Computed values

DFT-r2SCAN run on C36 Co2Nb, uniaxial strain ε = +2.4% along [1-100] finished: lattice parameter a = 4.795 Å, length of lattice vector c = 15.31 Å, volumetric mass density = 9.331 g/cm3, average distance from each atom to its closest neighbor = 2.475 Å, shortest bond length from Co to its first coordination sphere = 2.316 Å, longest center-to-vertex distance in the Co coordination polyhedron = 2.420 Å; vs experiment: unstrained Co2Nb (C36, P63/mmc): a = 4.74, c = 15.46 Å
DFT-r2SCAN run on AgIn [P3m1], -0.8% uniaxial strain along [0001] finished: lattice parameter a = 3.226 Å, length of lattice vector c = 9.364 Å, volumetric mass density = 8.764 g/cm3, average distance from each atom to its closest neighbor = 2.895 Å, shortest bond length from In to its first coordination sphere = 2.949 Å, longest center-to-vertex distance in the In coordination polyhedron = 3.235 Å
DFT-PBE run on SnS2 [Fd-3m] finished: lattice parameter a = 10.54 Å, volumetric mass density = 4.144 g/cm3, average distance from each atom to its closest neighbor = 2.602 Å; vs experiment: SnS2 (P-3m1): density = 4.5 g/cm³ (288 to 298 K)
DFT-PBEsol run on Hf2W3N5 [R-3m] finished: lattice parameter a = 3.208 Å, length of lattice vector c = 35.51 Å, volumetric mass density = 15.40 g/cm3, average distance from each atom to its closest neighbor = 2.184 Å
DFT-r2SCAN run on BaMn2O6Sr [P-6m2], uniaxial strain ε = -2.4% along [1-100] (remark: not the ground state) finished: lattice parameter a = 5.502 Å, length of lattice vector c = 4.866 Å, volumetric mass density = 5.516 g/cm3, average distance from each atom to its closest neighbor = 2.067 Å, shortest bond length from Mn to its first coordination sphere = 1.895 Å, longest center-to-vertex distance in the Mn coordination polyhedron = 1.902 Å
PBE+D3(BJ) run on Hg2PBr [R3m], +1.5% biaxial strain in the (0001) plane finished: lattice parameter a = 4.394 Å, length of lattice vector c = 21.81 Å, volumetric mass density = 6.996 g/cm3, average distance from each atom to its closest neighbor = 2.588 Å, shortest bond length from P to its first coordination sphere = 2.439 Å, longest center-to-vertex distance in the P coordination polyhedron = 2.542 Å
DFT-PBEsol run on Al3InN4 [P3m1], under 15 GPa finished: lattice parameter a = 3.128 Å, length of lattice vector c = 10.23 Å, volumetric mass density = 4.823 g/cm3, average distance from each atom to its closest neighbor = 1.872 Å, shortest bond length from N to its first coordination sphere = 1.831 Å, longest center-to-vertex distance in the N coordination polyhedron = 2.029 Å
DFT-PBE run on NaPSr [P-62m], (0001) in-plane biaxial strain of -0.5% finished: lattice parameter a = 7.661 Å, length of lattice vector c = 4.508 Å, volumetric mass density = 3.079 g/cm3, average distance from each atom to its closest neighbor = 3.014 Å, shortest bond length from Na to its first coordination sphere = 2.918 Å, longest center-to-vertex distance in the Na coordination polyhedron = 3.564 Å
PBE+D3(BJ) run on ZnSnO2 [Pmm2] finished: lattice parameter a = 5.519 Å, b = 5.540 Å, length of lattice vector c = 8.607 Å, volumetric mass density = 5.455 g/cm3, average distance from each atom to its closest neighbor = 2.073 Å, shortest bond length from Sn to its first coordination sphere = 2.232 Å
DFT-r2SCAN run on WMoN2 [Imm2], -0.5% uniaxial strain along [100] finished: lattice parameter a = 2.837 Å, b = 11.46 Å, length of lattice vector c = 4.956 Å, volumetric mass density = 12.69 g/cm3, average distance from each atom to its closest neighbor = 2.165 Å, shortest bond length from Mo to its first coordination sphere = 2.166 Å
DFT-PBEsol run on Li3Ti8O16 [P-4m2] finished: lattice parameter a = 5.909 Å, length of lattice vector c = 8.353 Å, volumetric mass density = 3.756 g/cm3, average distance from each atom to its closest neighbor = 1.965 Å, shortest bond length from Ti to its first coordination sphere = 1.939 Å, longest center-to-vertex distance in the Ti coordination polyhedron = 2.012 Å
DFT-PBEsol run on MoSi4W [P2], (001) in-plane biaxial strain of +1.5% finished: lattice parameter a = 4.640 Å, b = 8.042 Å, length of lattice vector c = 6.524 Å, volumetric mass density = 8.024 g/cm3, average distance from each atom to its closest neighbor = 2.546 Å, shortest bond length from Si to its first coordination sphere = 2.538 Å
DFT-r2SCAN run on LiZrAu2 [Fm-3m], at 2 GPa finished: lattice parameter a = 6.539 Å, volumetric mass density = 11.69 g/cm3, average distance from each atom to its closest neighbor = 2.831 Å, ⟨dNN⟩ (Au site, 8-fold coordination) = 2.831 Å
rev-vdW-DF2 run on S7SeW4 [P3m1], uniaxial strain ε = -2% along [11-20] finished: lattice parameter a = 3.180 Å, length of lattice vector c = 25.05 Å, volumetric mass density = 7.961 g/cm3, average distance from each atom to its closest neighbor = 2.418 Å, shortest bond length from S to its first coordination sphere = 2.403 Å, longest center-to-vertex distance in the S coordination polyhedron = 2.425 Å
DFT-PBE run on O8Ta3W [Cmmm], (001) in-plane biaxial strain of +1% finished: lattice parameter a = 7.120 Å, b = 7.155 Å, length of lattice vector c = 5.646 Å, volumetric mass density = 9.868 g/cm3, average distance from each atom to its closest neighbor = 2.031 Å, shortest bond length from Ta to its first coordination sphere = 2.038 Å
DFT-PBEsol run on CdMnSe2 [Cm] finished: lattice parameter a = 7.181 Å, b = 4.210 Å, length of lattice vector c = 7.239 Å, volumetric mass density = 5.230 g/cm3, average distance from each atom to its closest neighbor = 2.519 Å, interaxial angle β in the conventional cell = 109.3 °
PBE+D3(BJ) run on AlB5N6 [R32] finished: lattice parameter a = 4.527 Å, length of lattice vector c = 19.29 Å, volumetric mass density = 2.402 g/cm3, average distance from each atom to its closest neighbor = 1.487 Å
DFT-PBEsol run on AuBiBr6Cs2 [P4/mmm] finished: lattice parameter a = 5.587 Å, length of lattice vector c = 11.47 Å, volumetric mass density = 5.341 g/cm3, average distance from each atom to its closest neighbor = 2.984 Å
DFT-PBEsol run on CoGeNiSi [Pm], uniaxial strain ε = -1% along [001] (remark: doubtful) finished: lattice parameter a = 5.224 Å, b = 3.246 Å
PBE+D3(BJ) run on Ga4SSe2Te [P3m1] finished: lattice parameter a = 3.810 Å, length of lattice vector c = 15.95 Å, volumetric mass density = 4.939 g/cm3, average distance from each atom to its closest neighbor = 2.467 Å
DFT-PBE run on FeSb3Zr5 [P63/mcm] finished: lattice parameter a = 8.649 Å, length of lattice vector c = 5.795 Å
DFT-r2SCAN run on WMoAl10 [P312], at 12 GPa finished: lattice parameter a = 4.740 Å, length of lattice vector c = 8.630 Å, volumetric mass density = 5.435 g/cm3, average distance from each atom to its closest neighbor = 2.671 Å, shortest bond length from W to its first coordination sphere = 2.674 Å, longest center-to-vertex distance in the W coordination polyhedron = 2.737 Å
DFT-PBEsol run on TaZrCN [P3m1], -1.2% uniaxial strain along [1-100] finished: lattice parameter a = 3.036 Å, length of lattice vector c = 5.775 Å, volumetric mass density = 10.65 g/cm3, average distance from each atom to its closest neighbor = 2.242 Å, shortest bond length from N to its first coordination sphere = 2.234 Å, longest center-to-vertex distance in the N coordination polyhedron = 2.324 Å
DFT-PBE run on CoNNi3 [R3m] finished: lattice parameter a = 5.350 Å, length of lattice vector c = 6.447 Å, volumetric mass density = 7.764 g/cm3, average distance from each atom to its closest neighbor = 1.740 Å